Calculated properties

Task: estimate the r2SCAN result for Na2Sn(C2O4)2 in #15.
Answer: ε(0) 8

Task: estimate the r2SCAN and r2SCAN+rVV10 result for Al2SbP in #122.
Answer: ε(0) 11

Task: estimate the r2SCAN result for Pr2O2Te in I4/mmm.
Answer: ε(0) 20

Task: estimate the r2SCAN result for strontium hafnium tin oxide (Sr2HfSnO6) in #14.
Answer: ε(0) 20

Q: What does r2SCAN and r2SCAN+rVV10 give for MgGaAlTe3Se in #1?
A: The ε(0) is 9.

Task: estimate the r2SCAN and r2SCAN+rVV10 result for SiTe in #36.
Answer: ε(0) 13

Q: What does r2SCAN give for NaAg(CN)2 in #15?
A: The ε(0) is 5.

Q: What does r2SCAN give for barium magnesium tantalum oxide (Ba3MgTa2O9) in #164?
A: The ε(0) is 28.
As measured, it has a static permittivity of 25 (ceramic, at 10 GHz).

Task: estimate the r2SCAN result for double perovskite Ba2LuNbO6 (remark: has imaginary modes).
Answer: ε(0) 46

Task: estimate the r2SCAN result for calcium vanadium oxide (Ca2V2O7) in #12.
Answer: ε(0) 9

Q: What does PBEsol+U give for titanium vanadium oxide (TiV2O4) in #227?
A: The ε(0) is 12.

Task: estimate the r2SCAN result for cerium hafnium oxide (CeHf3O8) in #1.
Answer: ε(0) 28